First-principles data

| crystal | symmetry | functional | net spin moment [μB/atom] |
|---|---|---|---|
| orthorhombic Ni$_{14}$RhV | #38 | r2SCAN | 0.53 |
| Cr2FeAl | Immm | r2SCAN | 0.00 |
| orthorhombic Pt$_{3}$Rh$_{2}$V$_{3}$ | #71 | r2SCAN | 0.00 |
| Fe2CoPtN | P4/mmm | r2SCAN | 1.55 |
| BaCe2CoN4 | Cmcm | r2SCAN | 0.00 |
| monoclinic CsO$_{5}$V$_{2}$ | #14 | r2SCAN+U | 0.00 |
| tetragonal La$_{2}$Mg$_{3}$ | #123 | r2SCAN | 0.00 |
| triclinic C$_{24}$H$_{16}$CoN$_{10}$Se$_{2}$ | #2 | r2SCAN+rVV10 | 0.06 |
| orthorhombic CrNiRb$_{2}$Se$_{4}$ | #70 | r2SCAN+rVV10 | 0.00 |
| monoclinic C$_{5}$Ca$_{4}$Ni$_{2}$Ru | #12 | r2SCAN | 0.02 |
| MnTi3S6 | R-3 | r2SCAN | 0.32 |
| MnVO3 | P-1 | r2SCAN+U | 0.00 |
| RbIn2NpI6 | R3 | r2SCAN+U | 0.40 |
| triclinic Fe$_{2}$V$_{4}$Zr$_{3}$ | #2 | r2SCAN | 0.03 |
| monoclinic Ca$_{3}$Ce$_{2}$N$_{6}$U | #12 | r2SCAN | 0.00 |
| Rb3TlCe3Se8 | R-3m | r2SCAN+rVV10 | 0.12 |